Calculated properties

Calculations on the O_i^{0} defect in hexagonal Ta3VN4 (P-6m2) (supercell size: 32 atoms) with r²SCAN yield a largest shift of a host atom of 0.637 Å.

With AM05, we obtain for tetragonal Ca2TaNb3Ru6 (I4mm) a density of states within about 0.4 eV of the Fermi level of 0.635 states/eV per atom.

With AM05, we obtain for the As_Te defect (site 3 of 3) in a sheet of ScSb5Se6Te3 (on 1 of 9 sublattice sites) (remark: doubtful) a work function of 4.83 eV.

With mTASK, we obtain for the (10-10) surface plane of trigonal MgIn6Sn2 (P-3m1) (9.0 Å thick film) a work function of 3.65 eV.

With r²SCAN, we obtain for the (100) surface plane of tetragonal LuFe2Si2 (I4/mmm) (7.7 Å thick film) (remark: doubtful) a work function of 4.47 eV.

Calculations on the F_i^{0} defect in trigonal CsGeO6I (P312) (27-site supercell, all Δμ = 0 relative to the elemental phases) with r2SCAN+D3(BJ)-ATM yield a formation energy of 0.27 eV.

Calculations on the V_Ir^{0} defect in orthorhombic SrCa2Ir (Cmcm) (supercell size: 24 atoms) with SOGGA11 yield a density of states within about 0.4 eV of the Fermi level of 0.610 states/eV per atom.

With GGA-PBEsol, we obtain for trigonal Ti9VSi6 (P312) a density of states within about 0.4 eV of the Fermi level of 0.693 states/eV per atom.

Calculations on perovskite strontium ferrate(IV) with PBEsol+DMFT yield a largest lasting moment of a d shell in the paramagnet of 3.706 μB and a largest instantaneous moment of a d shell of 3.872 μB.

Calculations on a (010) film of Ru2PtGa3 (about 13 Å thick ({110} on the underlying cubic axes), with Cu for the outermost Ru) with r²SCAN yield a work function of 4.87 eV.

Calculations on the (10-10) surface plane of hexagonal YAlSi (P-62m) (12.1 Å thick film) with r2SCAN+SOC yield a surface energy of 1.25 J/m².

Calculations on the (010) surface of Zr2ZnAl (Amm2) (5.0 Å film) with LDA yield a density of states within about 0.2 eV of the Fermi level of 1.295 states/eV per atom.

Calculations on the (100) surface plane of tetragonal KMoPO5Cl (P4/nmm) (12.9 Å thick film) with r²SCAN yield a largest spin moment on one atom of 0.499 μB.

With MS-PBEl, we obtain for a neutral Hf-on-Ge antisite (site 1 of 2) in HfSnGe2O8 (Imm2) (36-atom cell, from the pure elements) (remark: doubtful: it includes the strain energy of another functional's geometry) a formation energy of -5.51 eV.

With PET-MAD-S 1.6 (machine-learned potential), we obtain for the V_Nb^{0} defect (7-fold site) in hexagonal Nb5Si4 (P6_3/mcm) (niobium-rich, 36 atoms/cell) a formation energy of 1.60 eV.

Calculations on the Si_Ga defect (next to 4 Sb) in monoclinic Ga6AsSb5 (C2) (on 1 of 24 sublattice sites) with HSE (remark: doubtful) yield a substitution energy of 1.52 eV.